First-principles data

Within SCAN, ScVZn2 (space group P4/mmm) (no spin) is found to have an average volume per atom of 16 Å³/atom.
rhombohedral MoTa$_{3}$O$_{6}$ (space group R3, no. 146) was studied in DFT-r2SCAN, where its heat of formation equals -2.2 eV atom⁻¹.
Within rev-vdW-DF2, trigonal PbNbCSn (space group P3m1, no. 156) is found to have an average volume per atom of 22 Å³/atom.
A two-dimensional crystal of SnZrSe$_{4}$ (strained -1.6% along both in-plane axes) was studied in DFT (LDA), where its avg. NN distance r$_{NN}$ equals 2.658 Å, its thickness d from the bottommost to the topmost atom equals 3.237 Å, its smallest first-neighbour distance of tin equals 2.667 Å and its longest Sn–neighbour distance in the first coordination sphere equals 2.745 Å.
A 2D sheet of Al1 Cl3 was studied in HSE06@PBE, where its calculated band-gap energy equals 7.1 eV.
orthorhombic SnPbSSe (space group Amm2, no. 38) (uniaxial strain ε = -2% along [100]) was studied in DFT (LDA), where its electron effective mass m* equals 0.20 m₀.
Al2AsSb (space group R3m) (+0.8% biaxial strain in the (10-10) plane) was studied in DFT-PBE, where its c-axis length equals 20.94 Å, its crystal density equals 3.836 g/cm³, its avg. NN distance r$_{NN}$ equals 2.550 Å, its smallest first-neighbour distance of antimony equals 2.641 Å, its longest Sb–neighbour distance in the first coordination sphere equals 2.706 Å and its out-of-plane strain ε$_{⊥}$ for the (10-10) orientation equals -0.506 %.
Within PET-OMAD-S (machine-learned potential), TiSnS4 (space group I-4) (+3% uniaxial strain along [001]) is found to have an average volume per atom of 26 Å³/atom.